Calculated properties

PBEsol on r2SCAN geometries predicts that In interstitial in a-Zr<sub>2</sub>Al<sub>2</sub>O<sub>7</sub> (charge q = +3, average of all cells) (remark: not checked against measurements; a learned potential made the glass; a lower path may be missing) has a barrier to migrate 10 Å from its lowest site of 3.74 eV.
PBE0-D3(BJ)/SMD//B3LYP-D4 gives the wet-chemical oxidation of the silicon–germanium bond in SiH(GeH<sub>3</sub>)(SiH<sub>3</sub>)–GeH<sub>3</sub> (SiGe cluster model) by aqueous peracetic acid (3 addl. explicit H2O, 1 M etchant, alt. path (not lowest found), stepwise oxidation) (remark: this method missed its lab check; rough, as a constrained structure stands in for a saddle; ωB97M-V's barriers for Ge and SiGe are far above those from measured etch rates) a Gibbs energy barrier at 25 °C (largest rise from the reactants or any minimum reached first) of 108.2 kJ/mol.
G0W0@ωB97X-D3(BJ)//ωB97X-D3(BJ) predicts that gaseous Ru(EtCp)(CO)2 (name: dicarbonyl(ethylcyclopentadienyl)ruthenium) (remark: not checked against measurements) has a binding energy of occupied level 13 (counted from the highest, with levels of like energy grouped) of 13.9 eV, a binding energy of occupied level 14 (counted from the highest, with levels of like energy grouped) of 14.2 eV, a binding energy of occupied level 15 (counted from the highest, with levels of like energy grouped) of 14.8 eV, a binding energy of occupied level 16 (counted from the highest, with levels of like energy grouped) of 15.0 eV, a binding energy of occupied level 17 (counted from the highest, with levels of like energy grouped) of 15.1 eV and a binding energy of occupied level 18 (counted from the highest, with levels of like energy grouped) of 15.3 eV.
optB86b-vdW gives a bilayer of α-In2Se3-type Al2Se3 (fourfold side down) in AbBcA CbBaC stacking (stacking written from the bottom layer up, anion sites capitalized) (remark: not checked against measurements; rough, as the gap is nearly or fully closed) a calculated band gap of 0.08 eV.